{"formula": "amorphous InGaZnO_x (In/Ga/Zn molar ratio 1/3/6)", "case": "Ga atom (bonded to 4 O at 1.82 to 1.86 Å) (the lower in coupling of 2 such), undefected host, quenched structure no. 7", "xc": "LAK on r²SCAN geometries", "remark": "such values missed their lab check; a learned potential made the glass", "⁷¹Ga quadrupole coupling constant (C_Q) [MHz]": 10.8}
{"formula": "amorphous gallium-zinc oxide (2:1 Ga:Zn)", "case": "Ga atom (bonded to 5 O at 1.82 to 2.10 Å), undefected host, quenched structure no. 3", "xc": "LAK on r²SCAN geometries", "remark": "such values missed their lab check; a learned potential made the glass; the sign means little, as η is near 1", "⁷¹Ga quadrupole coupling constant (C_Q) [MHz]": 15.7}
{"formula": "amorphous indium-gallium oxide (1:2 In:Ga)", "case": "Ga atom (neighbours O at 1.81, 1.82, 1.85 and 1.87 Å; nearest metal Ga at 3.14 Å; 2.42 Å from the defect) at interstitial H (charge +1; as a hydroxyl; nearest metals Ga at 2.4 Å, Ga at 2.5 Å, In at 3.0 Å, Ga at 3.2 Å and Ga at 3.3 Å)", "xc": "LAK on r²SCAN geometries", "remark": "such values missed their lab check; a learned potential made the glass; includes a lasting rearrangement of the glass", "⁷¹Ga quadrupole coupling constant (C_Q) [MHz]": 9.6, "EFG tensor asymmetry": 0.71}
{"formula": "amorphous gallium-zinc oxide (1:1 Ga:Zn)", "case": "Ga atom (bonded to 5 O; to 4 O without the defect; 2.44 Å from the defect) at interstitial H (charge +1; as a hydroxyl; nearest metals Ga at 2.4 Å, Zn at 2.7 Å, Ga at 2.8 Å, Zn at 2.8 Å and Ga at 3.4 Å)", "xc": "DFT-r2SCAN", "remark": "such values missed their lab check; a learned potential made the glass", "⁷¹Ga quadrupole coupling constant (C_Q) [MHz]": 19.3, "EFG tensor asymmetry": 0.62}
{"formula": "amorphous Ga-Zn oxide (Ga:Zn = 5:1)", "case": "Ga atom (with a share of the trapped electrons; neighbours O at 1.86, 1.94, 1.97 and 2.02 Å; nearest metal Ga at 2.60 Å; 1.61 Å from the defect) at an O vacancy (charge 0; the missing O was bonded to 3 Ga; nearest metals Ga at 1.4 Å, Ga at 1.6 Å, Ga at 2.0 Å, Ga at 2.8 Å and Zn at 3.1 Å)", "xc": "DFT-r2SCAN", "remark": "such values missed their lab check; a learned potential made the glass", "⁷¹Ga quadrupole coupling constant (C_Q) [MHz]": 10.3, "EFG tensor asymmetry": 0.53}
{"formula": "amorphous indium-gallium oxide (1:5 In:Ga)", "case": "Ga atom (bonded to 4 O at 1.82 to 1.94 Å), undefected host, quenched structure no. 4", "xc": "LAK on r²SCAN geometries", "remark": "such values missed their lab check; a learned potential made the glass", "⁷¹Ga quadrupole coupling constant (C_Q) [MHz]": 17.2}
{"formula": "amorphous In-Ga-Zn oxide (In:Ga:Zn = 1:2:1)", "case": "Ga atom (bonded to 4 O; to 5 O without the defect; 2.59 Å from the defect) at interstitial H (charge -1; as a hydroxyl; nearest metals Zn at 2.5 Å, Zn at 2.5 Å, Ga at 2.6 Å, Ga at 2.6 Å and Ga at 2.9 Å)", "xc": "DFT-r2SCAN", "remark": "such values missed their lab check; a learned potential made the glass; metals trap two of the electrons, and in HSE06 such forms are almost never as stable as charge +1; includes a lasting rearrangement of the glass", "⁷¹Ga quadrupole coupling constant (C_Q) [MHz]": 14.7, "EFG tensor asymmetry": 0.23}
{"formula": "amorphous In-Ga-Zn oxide (In:Ga:Zn = 2:1:1)", "case": "Ga atom (bonded to 5 O; 2.50 Å from the defect) at interstitial H (charge +1; as a hydroxyl; nearest metals In at 2.5 Å, In at 2.5 Å, Ga at 2.5 Å, Ga at 2.5 Å and In at 2.9 Å)", "xc": "DFT-r2SCAN", "remark": "such values missed their lab check; a learned potential made the glass", "⁷¹Ga quadrupole coupling constant (C_Q) [MHz]": -19.1, "EFG tensor asymmetry": 0.60}